Si (silicon), interstitial Zn, charge +1, spin 1/2, about Td symmetry, nucleus: Si with 4 Si at 2.36 to 2.42 Å and 1 Zn at 2.76 Å, 2.76 Å from the atom with the most spin, mean of 6 alike by hybrid DFT (HSE06) (remark: probably depends on the cell's size; the isotropic part lacks core polarization) -> ²⁹Si principal hyperfine coupling constant (smallest in magnitude) -25.4 MHz, ²⁹Si A-tensor principal component of second-largest magnitude -26.2 MHz, largest-magnitude principal component of A(²⁹Si) -27.1 MHz
hexagonal AlN (layered, sheets fixed flat) with an average Sc cation-site occupancy of 33.3% and the dopants in successively filled adjacent layers perpendicular to c, relaxed lattice, Al32Sc16N48 simulation cell by r2SCAN+rVV10 -> a-axis length 3.465 angstrom, c-axis lattice constant 4.217 angstrom
antipolar orthorhombic (Pbca) HfO2 with Mg on 3.12% of the cation sites and compensating vacancies on 1.56% of the O sites, clamped to the polar phase's (001) plane at -2% biaxial strain, in its own lowest orientation, one quasi-random Hf31MgO63 cell by DFT (PBEsol) (remark: not checked against measurements) -> energy relative to the polar orthorhombic Pca2_1 film -44.4 meV per formula unit
amorphous AlN, reaction Al-N + HF → Al-F + H-N of one molecule with one Al-N bond, at one 2.04 Å bond picked for a low transition state, with the attacked Al bonded to 4 N, and the leaving N to 4 Al at angles of 87°, 114° and 116° to the bond by r2SCAN on r2SCAN+rVV10 geometries (remark: the same calculation in r2SCAN+rVV10 missed its lab check on reaction energies; a learned potential made the glass; the search is unsure in glasses with a metal; the molecule falls apart with no barrier) -> product-state energy with the free molecule plus empty glass as the zero of energy (negative = more stable) -1.66 eV
the gas-phase reaction Bi(OMe)3 → BiH(OMe)2 + HCHO by transition-state theory on CCSD(T)//PBE0-D3(BJ) (remark: not checked against measurements) -> log10 of the HPL rate constant k∞ in s⁻¹ at 200 °C -6.1, log10 of the HPL rate constant k∞ in s⁻¹ at 300 °C -2.7, log10 of the HPL rate constant k∞ in s⁻¹ at 400 °C -0.3
formation of MoNI2* and H* from Mo(NH)I2* on the Mo/N-terminated β-Mo2N(001) slab by optB88-vdW//rev-vdW-DF2 (remark: this method puts whole depositions too far uphill; the program warned about an electronic state) -> reaction energy at infinite separation of the adsorbed species 0.04 eV
an antiparallel bilayer of H-WTe2 on H-MoTe2 in AbA AcA stacking, sites lettered from the bottom, anions in capitals, strained to a common lattice by HSE06-D3(BJ) on r2SCAN+rVV10 geometries (remark: not checked against measurements; sensitive to the layer spacing, which this method didn't relax) -> total energy relative to the AbA BaB configuration 195.34 meV per unit cell
amorphous Ta2O5 with 4.7×10¹⁴ OH/cm², inhibitor layer of acetylacetone (enol) (bound by Hacac + OH* → C5H7O2* + H2O), surface cell area 1.27 nm² by ωB97M-V//r2SCAN+rVV10 (remark: r2SCAN+rVV10 missed its lab check on layers' densities and losses; one patch of a glass that a learned potential made; the slab has a lower form) -> coverage-dependent reaction energy per added molecule (0 to 0.8 molecules per nm²) -0.95 eV, coverage-dependent reaction energy per added molecule (0.8 to 1.6 molecules per nm²) -0.69 eV, coverage-dependent reaction energy per added molecule (1.6 to 2.4 molecules per nm²) -0.28 eV, coverage-dependent reaction energy per added molecule (2.4 to 3.1 molecules per nm²) -0.13 eV, coverage-dependent reaction energy per added molecule (3.1 to 3.9 molecules per nm²) 0.28 eV